We ran B3LYP-D4/C-PCM on the first transition state in the aqueous cleavage of the B-O bond of B(OH)2-OSi(OH)3 (a cluster model of borosilicate glass) by water (helped by F⁻) (3 further explicit waters, etchant at 1 mol/L, associative path; at this point: B-O forms) and found that its interatomic distance r(B-O) for the bond to the departing group is 1.398 Å, its imaginary frequency (absolute value) is 223 1/cm, its interatomic distance r(B-O) for the developing bond is 1.999 Å and its angle of the bond being formed to the leaving-group bond is 102 °.
When aqueous [BF2(OH)-OH]⁻ (before any attack on the bond shown by the dash) is calculated with B3LYP-D4/C-PCM, the interatomic distance r(B-O) for the bond to the departing group is 1.444 Å.